DFT results

crystal & system & theory & remark & surface stress f along the 4.40 Å cell axis (f > 0 for tension) [N/m] & surface stress ⊥ 4.40 Å cell edge (+ tensile, − compressive) [N/m] & shear surface stress along the 4.40 Å cell edge (absolute value) [N/m] \\
\hline
a free-standing (101) film of 7 cation layers cut from rutile (P42/mnm) GeO2 & bare & r2SCAN+rVV10 & not checked against measurements & 0.29 & 1.29 & 0.00 \\